## a-InGaZnO (In:Ga:Zn = 1:4:1), O vacancy with one H 2.3 Å away (charge 0; as H on metal; the missing O was bonded to 1 In and 2 Ga; the metals nearest to the vacant site are Ga at 1.7 Å, Ga at 2.0 Å, In at 2.2 Å, Zn at 3.1 Å and Ga at 3.2 Å)
LAK on r2SCAN geometries results
remark: not checked against measurements; a learned potential made the glass; this form is never the stable one in HSE06
square root of the second central moment of the full EPR spectrum due to In, Ga and H hyperfine interactions: 126.2 mT
standard deviation of the full EPR spectrum due to In, Ga and H hyperfine splittings excluding the largest-contributing nucleus: 17.5 mT
spin participation ratio (as a fraction of a cell of about 170 atoms): 0.026

## reaction Ru(dmbd)(CO)3* + O* → Ru(CH3C(CH2)C(CH2)CH2)(CO)3* + OH* on Ru(10-15) precovered with 5.9 O per nm², 1.69 nm² cell, dmbd: 2,3-dimethylbutadiene
RPBE//rev-vdW-DF2 results
remark: the search may have missed a lower arrangement of the layer
activation energy relative to the separately adsorbed reactants: 1.66 eV

## CF3C(O)CC(CF)O(a) → CF3C(O)CCO(a) + CF(a) on the rhodium (100) surface
RPBE//rev-vdW-DF2 results
activation energy from the adsorbed reactant: 0.86 eV

## a-SiO2 surface, OH coverage 4.1 nm⁻², etch step (*O)3Si(OH) + HF(g) + HF(g) → (*O)2SiF(OH) + *OH + HF(g) (HF breaking the Si-O back bond, with a second HF as the proton's relay), initial d(Si–O) = 1.60, 1.63, 1.64, 1.64 Å at one Si site, 1.45 nm² supercell
r2SCAN+rVV10 results
remark: this method missed its lab check on barriers; one patch of a glass that a learned potential made; one site of one small amorphous model; the surface is metastable, as it has a lower form
energy barrier from the adsorbed state: 1.24 eV

## m-HfO2, Ba_{Hf}–Cu_{i}, lowest formation energy configuration for each q
DD-r2SCAN results
remark: not checked against measurements
(-/3-) transition level above the valence band: 5.74 eV
pressure derivative of the (-1/-3) level position above the valence-band maximum: 31 meV/GPa
pressure derivative of the (-1/-3) level depth below the conduction-band minimum: -24 meV/GPa

## Si-Si scission by HF2⁻(aq) (Si model cluster: SiH2(SiH3)-SiH3), etchant at 1 mol/L, no additional explicit waters, associative path
ωB97M-V/SMD//B3LYP-D4 results
remark: this method missed its lab check; in ωB97M-V/SMD it lies below a neighboring minimum, so is no barrier from that side; with so few waters the separated reactants lie too high, so the etchant seems too reactive
G_rel of the second TS (Si–Si bond rupture, 25 °C, zero at the isolated reactants): 72.6 kJ mol⁻¹
Gibbs free energy change at 25 °C from the isolated reactants to the third transition state (transfer of hydrogen): 70.8 kJ mol⁻¹

## amorphous In-Ga mixed oxide with a molar In-to-Ga ratio of 1:5, O atom (bonded to 1 In and 2 Ga; 2.94 Å from the defect) at interstitial H (charge +1; as a hydroxyl; nearest metals Ga at 2.3 Å, Ga at 2.5 Å, In at 2.5 Å, Ga at 2.6 Å and Ga at 3.0 Å)
HSE06 on r2SCAN geometries results
remark: such values missed their lab check; a learned potential made the glass
C_Q(¹⁷O): 6.57 MHz

## MgO, Au_{Mg}, spin-polarized, total moment 1 μB at charge state +2 and 2 μB at charge state +1
HSE results
remark: the spin is unsure
ΔQ (+2/+1): 1.53 amu^½ Å
maximum displacement of any atom between the q = +2 and q = +1 geometries: 0.15 Å

## single Zn-for-Ti substitution 0.8 Å under the mixed Si–Ti termination of TiSi(210), b < c < a setting
rev-vdW-DF2 results
remark: this method missed its lab check on pure metals
substitution energy of Zn for Ti relative to bulk Zn and bulk Ti: 2.01 eV
E_segr from a like site at 5.1 Å depth to this site (negative if exothermic): -1.13 eV

## amorphous In-Ga-Zn oxide (In:Ga:Zn = 5:1:6), O atom (bonded to 1 In, 1 Ga and 2 Zn; 3.42 Å from the defect) at an O vacancy holding one H (charge +1; as H on metal; the missing O was bonded to 4 Zn; nearest metals Zn at 1.9 Å, Zn at 1.9 Å, Zn at 1.9 Å, Zn at 2.2 Å and Ga at 3.4 Å)
r²SCAN results
remark: such values missed their lab check; a learned potential made the glass
C_Q(¹⁷O): -1.38 MHz
EFG asymmetry parameter η: 0.86

## C (Fd-3m), Pd on C's site, charge -2, spin 1, about C3v symmetry, nucleus: C with 4 C at 1.52 to 1.55 Å, 3.93 Å from the atom with the most spin, mean of 6 alike
HSE results
A_iso(¹³C): 20.1 MHz
¹³C anisotropic hyperfine parameter b (A∥ = a + 2b): 1.52 MHz
local spin population from Voronoi analysis: 0.027 electrons
atomic s spin population ρs (PAW sphere): 0.005 electrons
l = 1 component of the spin population in the atom's PAW sphere: 0.014 electrons

## amorphous In-Zn mixed oxide with a molar In-to-Zn ratio of 2:1, metal atom (of those within 4 Å) whose 1s level changes most at interstitial H (charge +1)
LAK ΔSCF on r2SCAN geometries results
remark: not checked against measurements; a learned potential made the glass; some sites include a lasting rearrangement of the glass
1-standard-deviation spread of the In 3d XPS chemical shift over the 18 sites at which that atom is indium: 0.23 eV

## a-InGaZnO (In:Ga:Zn = 1:2:1) with one O atom replaced by Cl, averaged across sites
HISS results
remark: a learned potential made the glass; not checked against measurements; the sites that gave a value needn't be typical
Fermi level, counted upwards from the conduction band minimum, at which the ion takes two electrons and parts into a neutral O vacancy and a distant ion (charge +1): 0.22 eV

## clean (110) face of SnO2 in the rutile structure, N atom (in C9H17HfN2; bonded to 2 C and Hf; N-C 1.45 to 1.46 Å, N-Hf 2.04 Å) of reacted HfCp(NMe2)3 (split into C9H17HfN2 (on O) and C2H6N (on Sn)), coverage = 0.78/nm2
HSE06 ΔSCF on r2SCAN+rVV10 geometries results
remark: its lab check passed, but had no case like this; other products may be lower
EB(N 1s) (adsorbate-free surface E_vac = 0, calibrated to one experimental line): 403.90 eV

## amorphous In-Zn oxide (In:Zn = 1:3), O atom (bonded to 2 In and 2 Zn; 3.92 Å from the defect) at an O vacancy with one H 3.5 Å away (charge -1; as H on metal; the missing O was bonded to 1 In and 3 Zn; the metals nearest to the vacant site are Zn at 1.5 Å, Zn at 2.0 Å, Zn at 2.1 Å, In at 2.1 Å and In at 3.5 Å)
r²SCAN results
remark: not checked against measurements; a learned potential made the glass; it may ionize in a larger cell; metals trap two of the electrons, and in HSE06 such forms are almost never as stable as charge +1; without the cell's charged background, about 0.2 eV higher per unit of positive charge; with the core hole its sign may differ
initial-state O 1s core-level shift (CLS) from the mean O binding energy in the defect-free film: 0.14 eV
O 1s binding energy shift without final-state effects, relative to the same atom in the absence of the defect: -0.26 eV

## gaseous PtH2F4
ωB97X-D3(BJ) results
dipole moment μ: 2.92 D

## protonolysis reaction SiCl(CH3)3(g) + CH3CH2OH(g) → Si(CH3)3(OCH2CH3)(g) + HCl(g)
ωB97X-D3(BJ) results
d(Si-Cl) for the reacting bond of reactant 1: 2.08 Å
Mayer bond order (MBO) of the reactive Si–Cl bond in the first reactant: 1.09
Hirshfeld charge q_Si in reactant 1: 0.39 e
length of the hydrogen–oxygen bond that reacts in the second reactant: 0.96 Å
Mayer bond order of the reacting H-O bond in the second reactant: 0.98

## amorphous In-Zn mixed oxide with a molar In-to-Zn ratio of 1:1, O atom (of a hydroxyl; neighbours In at 2.17 Å (which has 5 O), Zn at 2.18 Å (5 O), In at 2.36 Å (5 O); H at 0.985 Å; 0.98 Å from the defect) at interstitial H (charge -1; as a hydroxyl; nearest metals Zn at 2.5 Å, Zn at 2.5 Å, In at 2.6 Å, In at 2.9 Å and In at 3.1 Å)
LAK on r2SCAN geometries results
remark: such values missed their lab check; a learned potential made the glass; it may ionize in a larger cell; metals trap two of the electrons, and in HSE06 such forms are almost never as stable as charge +1; includes a lasting rearrangement of the glass
C_Q(¹⁷O): -5.15 MHz
EFG asymmetry parameter η: 0.31

## amorphous Ga-Zn mixed oxide with a molar Ga-to-Zn ratio of 5:1, O atom (bonded to 3 Ga; 2.66 Å from the defect) (the lower in shift of 2 such) at an O vacancy holding two H (charge 0; as two H on metals; the missing O was bonded to 3 Ga; nearest metals Ga at 1.7 Å, Ga at 1.9 Å, Ga at 2.3 Å, Ga at 3.3 Å and Ga at 3.4 Å)
r²SCAN results
remark: not checked against measurements; a learned potential made the glass; with the core hole its sign may differ
initial-state O 1s core-level shift (CLS) from the mean O binding energy in the defect-free film: -0.11 eV
O 1s binding energy shift without final-state effects, relative to the same atom in the absence of the defect: -0.10 eV

## individual Ge atom on the (0001) surface of Zn
GGA-PBEsol results
remark: not checked against measurements
Eb of the adatom relative to the free atom (negative = bound): -3.146 eV

## interstitial O at the Σ5 (310)[001] symmetric tilt grain boundary in bcc Mo, GB area per O atom 0.31 nm², pulled perpendicular to the GB at 0 K with Poisson contraction suppressed, GBs spaced 13 Å apart in a 52-site bicrystal of minimum transverse size 5.2 Å, strain referred to the length L0 of the pure bicrystal
r²SCAN results
distance between the Mo-O neighbours that the load stretches most (at 0% strain): 2.25 Å
largest void radius r_void to the nearest atomic center at ε = 0%: 2.0 Å

## otherwise clean germanium (001)-(2×1) surface, reaction PCl2* → PCl* + Cl* (decomposition of an adsorbed fragment; the group's Cl moves to a surface Ge atom that is two bonds from its site, and its P atom bonds to a surface Ge atom that is bonded to its site) at neighbouring atoms of two dimers in one row (Ge-PCl2 and Ge-Cl), slab model with a 2.56 nm² lateral cell
rev-vdW-DF2//r2SCAN+rVV10 results
remark: r2SCAN+rVV10 missed its lab check on barriers; a spin crossing wasn't calculated
activation energy Ea: 0.58 eV
reverse activation energy: 0.86 eV

## otherwise unpassivated InN(10-10) surface, reaction Ga(C2H5)3(g) + NH2* → NH(Ga(C2H5)2)* + C2H6(g) (exchange with a surface group; the two bonds swap partners) at a surface In atom, H adsorbed on a neighbouring N atom, 1.61 nm² slab cell
transition-state theory on r2SCAN+rVV10 results
remark: not checked against measurements; a higher saddle may lie on the way; other bonds change too; the surface rearranged as it relaxed
log10(k/s⁻¹) from an intermediate at 400 °C: -6.3
log10(k/s⁻¹) from an intermediate at 550 °C: -2.7
log10(k/s⁻¹) from an intermediate at 700 °C: -0.2

## GaN, Ru_{Ga}, charge +2, spin 1/2, about Cs symmetry, nucleus: Ga with 4 N at 1.92 to 2.05 Å, 3.24 Å from the atom with the most spin, mean of 2 alike
DD-PBE0 on HSE06 geometries results
⁶⁹Ga nuclear quadrupole coupling eQV_zz/h: 32.2 MHz
local spin population from Voronoi analysis: 0.011 electrons

## (100) surface of Si0.5Ge0.5, reconstructed p(2×2) with buckled dimers and initially bare, after adsorbing 19.6 O per square nanometre, reaction O(g) → O(surface), periodic surface cell, 1.23 nm² in area
RPBE//r2SCAN+rVV10 results
remark: r2SCAN+rVV10 missed its lab check on metals; a rebuilt layer, which a real surface needn't reach; one random arrangement of the alloy
mean energy of reaction for building up this coverage from zero: -6.35 eV

## reaction 10/3 Al(CH3CH(CH2)CH3)3(g) + RuCl4(g) → RuAl2(s) + 4/3 AlCl3(g) + 10 CH3C(CH2)CH3(g) + 5 H2(g)
ωB97M-V with measured sublimation enthalpies and rev-vdW-DF2's formation energy of the solid results
remark: this method missed its lab check
ΔrH(298 K): -2.27 eV

## H interstitial in an amorphous In-Ge mixed oxide (In:Ge = 5:1 by moles of metal)
HISS results
remark: a learned potential made the glass; not checked against measurements
inter-site standard deviation of the lowest single-step proton migration barrier between O atoms, charge +1: 0.40 eV

## aqueous [In(C3H7NO2)(OH)(H2O)4]²⁺ ion, octahedral, singlet, ligand bound by 1 carboxyl O, protonated at amine N; ligand, in any protonation state: L-alaninate
ωB97M-V/SMD//B3LYP-D4 with no outer waters results
In charge in Knizia's intrinsic atomic orbital scheme: 1.64 e
intrinsic atomic orbital charge on the L-alaninate ligand: 0.37 e
mean IAO partial charge on the H₂O ligands: 0.15 e
IAO charge on the hydroxide ligand: -0.61 e
maximum hydrogen IAO charge: 0.440 e

## rutile (TiO2), Mo_{Ti}, charge 0, spin 1, about C2h symmetry, nucleus: O with 2 Ti at 1.96 to 1.97 Å and 1 Mo at 1.99 Å, 1.99 Å from the atom with the most spin, mean of 2 alike
r2SCAN on HSE06 geometries results
¹⁷O quadrupolar coupling constant CQ: 1.44 MHz
local spin population from Voronoi analysis: 0.025 electrons

## beta-Ga2O3, Al_{Ga}–Zr_{Ga}, charge +1, on the Ga site with 6 O at 1.94 to 2.07 Å, atom: Zr with 6 O at 2.02 to 2.20 Å, part of the defect
r2SCAN ΔSCF results
remark: such values missed their lab check, which had only other elements
Zr 3d core-level shift with respect to Zr_Ga in the +1 charge state: 0.02 eV
Zr 3d BE shift due to initial-state effects, relative to the Zr-on-Ga defect at q = +1: 0.01 eV
Zr 3d XPS shift due to final-state effects (referenced to zirconium substituting for gallium in the +1 charge state): 0.01 eV

## surface reaction SiH2I2* → SiHI2* + H* on silicon-terminated TaSi2(10-12) precovered with 3.9 N(CH3)2/nm², slab area 1.53 × 10⁻¹⁴ cm² per cell
harmonic transition-state theory on RPBE//rev-vdW-DF2 results
remark: the layer rearranges into a higher form than its reference, and a lower one may exist; the barrier may be far too high, as the top wasn't joined to the reactant; any barrier to entering the layer is left out; no saddle, as the path falls straight to the products
base-10 logarithm of the reaction probability per incident gas molecule at 300 °C, if not blocked by the layer: -21.5

## adsorbate-free Al(111), O atom (in CO; bonded to C) of the adsorbed product of the step Ni(CO)4 → Ni(CO)3* + CO*, coverage = 0.91/nm2
r2SCAN ΔSCF on r2SCAN+rVV10 geometries results
remark: not checked against measurements; the product may have lower forms
O 1s BE shift (after adding the work function of the surface without adsorbates, reference: O attached to C in Ni(CO)4 vapor): -3.68 eV
O 1s BE shift, initial-state part (adsorbate-free surface WF added, reference: O bonded to C in gas-phase Ni(CO)4): -0.12 eV
O 1s BE shift due to final-state effects, referenced to O bound to C in Ni(CO)4 vapor (WF of the adsorbate-free surface added to the BE): -3.56 eV